At the PBEsol on rescaled r²SCAN geometries level, a free-standing (111) slab, 0.82 nm thick, of cobalt disilicide (CoSi$_2$) [Fm$\bar{3}$m] (8 atomic planes thick, silicon outermost on each side, initially 1.53 Å from the silicon plane beneath) (remark: not checked against measurements) shows a per-atom excess energy E$_{exc}$ vs. bulk (0 K, extra atoms vs. diamond Si) of 0.361 eV atom⁻¹ and an excess energy per unit nominal surface area at 0 K with diamond-structure silicon as the reference for surplus atoms of 1.89 J/m^2.
According to r2SCAN meta-GGA, a freestanding 0.86-nm-diameter nanowire oriented along the [010] direction of platinum silicide (PtSi) [Pnma] (wire stoichiometry Pt$_7$Si$_7$, 14 atoms in the 1D unit cell) (remark: not checked against measurements; partly reconstructed from the ideal cut) has an E − E$_{bulk}$ per atom at 0 K of 0.732 eV atom⁻¹ and a surface excess energy based on nominal area at 0 K of 1.67 J/m^2.
According to RPBE on rescaled r²SCAN geometries, a free-standing (001) slab, 1.14 nm thick, of tantalum phosphide (TaP) [I4$_1$md] (8 atomic layers thick, inequivalent surfaces, Ta termination on top) (remark: not checked against measurements) has an E − E$_{bulk}$ per atom at 0 K of 0.398 eV atom⁻¹ and a surface excess energy based on nominal area at 0 K of 2.27 J/m^2.
At the r2SCAN meta-GGA level, a free-standing (10$\bar{1}$0) slab, 0.7 nm thick, of ruthenium metal (Ru) [P6$_3$/mmc] (6 atomic layers, Ru termination top and bottom, bulk-truncated d$_{12}$ = 0.78 Å) (remark: not checked against measurements; magnetic here, unlike the bulk, perhaps spuriously) shows an E − E$_{bulk}$ per atom at 0 K of 0.755 eV atom⁻¹ and a surface excess energy based on nominal area at 0 K of 3.14 J/m^2.
At the PBEsol on rescaled r²SCAN geometries level, a free-standing 1.81 nm thick (111) film of RuAl [Pm-3m] (21 atomic layers, both faces Al-terminated) (remark: not checked against measurements) shows a formation energy per atom relative to the bulk compound at 0 K (chemical potential of excess atoms taken from aluminum metal) of 0.190 eV atom⁻¹ and a 0 K surface excess energy per nominal area with a metallic Al reservoir for off-stoichiometric atoms of 2.08 J/m^2.
At the RPBE on rescaled r²SCAN geometries level, a free-standing 0.57 nm diameter [111] nanowire of Ta [Im-3m] (4 atoms per repeat) (remark: not checked against measurements; partly reconstructed from the ideal cut) shows an E − E$_{bulk}$ per atom at 0 K of 2.077 eV atom⁻¹ and a surface excess energy based on nominal area at 0 K of 2.56 J/m^2.
According to r²SCAN on rescaled PBEsol geometries, a free-standing (110) slab, 3.05 nm thick, of platinum (Pt) [Fm$\bar{3}$m] (22 ML thick) (remark: not checked against measurements) has an E − E$_{bulk}$ per atom at 0 K of 0.129 eV atom⁻¹ and a surface excess energy based on nominal area at 0 K of 2.07 J/m^2.
According to r2SCAN meta-GGA, a freestanding 0.62-nm-diameter nanowire oriented along the [100] direction of tungsten (W) [Im$\bar{3}$m] (6 atoms per unit cell) (remark: not checked against measurements) has an E − E$_{bulk}$ per atom at 0 K of 2.356 eV atom⁻¹ and a surface excess energy based on nominal area at 0 K of 3.66 J/m^2.
According to r2SCAN meta-GGA, a free-standing 0.46 nm diameter [100] nanowire of RhSi [P213] (6 atoms per repeat, as Rh3Si3) (remark: not checked against measurements; partly reconstructed from the ideal cut) has an E − E$_{bulk}$ per atom at 0 K of 1.311 eV atom⁻¹ and a surface excess energy based on nominal area at 0 K of 1.87 J/m^2.
At the r2SCAN meta-GGA level, a free-standing 3.06 nm thick (100) film of Al3Sc [Pm-3m] (15 atomic layers, both faces Al-terminated) (remark: not checked against measurements) shows a formation energy per atom relative to the bulk compound at 0 K (chemical potential of excess atoms taken from aluminum metal) of 0.092 eV atom⁻¹ and a 0 K surface excess energy per nominal area with a metallic Al reservoir for off-stoichiometric atoms of 1.32 J/m^2.
According to PBEsol on rescaled r²SCAN geometries, a free-standing (100) slab, 1.71 nm thick, of Al1 Pt1 [P2$_1$3] (14 atomic layers, both surfaces Al/Pt-terminated and cleaved 0.92 Å above the next Al/Pt layer) (remark: not checked against measurements) has an E − E$_{bulk}$ per atom at 0 K of 0.174 eV atom⁻¹ and a surface excess energy based on nominal area at 0 K of 1.65 J/m^2.
At the PBEsol on rescaled r²SCAN geometries level, a freestanding 0.48-nm-diameter nanowire oriented along the [100] direction of titanium mononitride (TiN) [Fm$\bar{3}$m] (wire stoichiometry Ti$_4$N$_4$, 8 atoms in the 1D unit cell) (remark: not checked against measurements) shows an E − E$_{bulk}$ per atom at 0 K of 1.068 eV atom⁻¹ and a surface excess energy based on nominal area at 0 K of 2.18 J/m^2.